First-principles data

Al4PAs3 (Pm), neutral P vacancy, 32-atom cell / HSE06 / mean outward shift of the defect site's first shell of neighbours -0.205 Å / largest shift of a host atom 0.349 Å
CrLaF6 (Fm-3m, No. 225), neutral Cr-on-La antisite (Cr_La), 32-atom cell / HSE06 / mean outward shift of the defect site's first shell of neighbours -0.270 Å / largest shift of a host atom 0.270 Å
MgY2Rh (P4/mmm), neutral Rh vacancy, 32-atom cell / r2SCAN / mean outward shift of the defect site's first shell of neighbours 0.003 Å / largest shift of a host atom 0.024 Å
AgBaO2 (P4/mmm, No. 123), neutral Ag-on-Ba antisite (Ag_Ba), 32-atom cell / r2SCAN / mean outward shift of the defect site's first shell of neighbours 0.037 Å / largest shift of a host atom 0.093 Å
matlockite-type calcium hydride chloride, neutral H vacancy (V_H), 48-atom cell / r2SCAN / mean outward shift of the defect site's first shell of neighbours 0.039 Å / largest shift of a host atom 0.041 Å
BaCaMgZn (F-43m), neutral Ca-on-Mg antisite, 32-atom cell / r2SCAN / mean outward shift of the defect site's first shell of neighbours 0.125 Å / largest shift of a host atom 0.168 Å
Al2GaP2As (Cm, No. 8), neutral P vacancy (V_P) (next to 2 Al and 2 Ga), 36-atom cell / r2SCAN / mean outward shift of the defect site's first shell of neighbours -0.180 Å / largest shift of a host atom 0.340 Å
Pt3Nb5O (P63/mcm, No. 193), neutral Pt-on-Nb antisite (Pt_Nb) (8-fold site), 36-atom cell / r2SCAN / mean outward shift of the defect site's first shell of neighbours 0.013 Å / largest shift of a host atom 0.039 Å
ordered In0.125Ga0.875Sb (Pmm2, No. 25), neutral Sb vacancy (V_Sb) (site 6 of 6), 32-atom cell / r2SCAN / mean outward shift of the defect site's first shell of neighbours -0.192 Å / largest shift of a host atom 0.505 Å
Al2Zr6P (P-62m, No. 189), neutral Zr vacancy (V_Zr) (11-fold site), 27-atom cell / r2SCAN / mean outward shift of the defect site's first shell of neighbours -0.101 Å / largest shift of a host atom 0.337 Å
CuIr2Sc4Mg (R-3m, No. 166), neutral Ir-on-Sc antisite (Ir_Sc) (next to 1 Cu, 4 Ir, 3 Mg and 6 Sc), 32-atom cell / r2SCAN / mean outward shift of the defect site's first shell of neighbours -0.059 Å / largest shift of a host atom 0.705 Å
Ir4ZrMg3 (P4/mmm, No. 123), neutral Mg-on-Ir antisite (Mg_Ir), 32-atom cell / r2SCAN (remark: doubtful: the result may have an error that comes from the set-up or the analysis) / mean outward shift of the defect site's first shell of neighbours 0.027 Å